First-principles data

According to diffusion Monte Carlo on cohesion (with LDA's fixed nodes, against r2SCAN), boron subarsenide [Pmna, No. 53] has a cohesive energy correction ΔE_coh from diffusion quantum Monte Carlo of -0.13 eV per atom.